DFT results

HSE06 on r²SCAN geometries predicts that an O atom (neighbours Zn at 2.05 Å (which has 4 O), In at 2.14 Å (5 O), In at 2.17 Å (6 O), In at 2.43 Å (5 O); 2.58 Å from the defect) at an O vacancy (charge +1; the missing O was bonded to 1 In, 1 Ga and 1 Zn; nearest metals In at 1.9 Å, Zn at 2.1 Å, Ga at 2.3 Å, In at 3.0 Å and In at 3.4 Å) in a-InGaZnO4 (remark: not checked against measurements; a learned potential made the glass; it may ionize in a larger cell; this form is never the stable one in HSE06) has an isotropic ¹⁷O hyperfine coupling of -59.6 MHz, a principal ¹⁷O hyperfine value (smallest in size) of -49.3 MHz, a principal ¹⁷O hyperfine value (middle in size) of -49.9 MHz and a principal ¹⁷O hyperfine value (largest in size) of -79.7 MHz.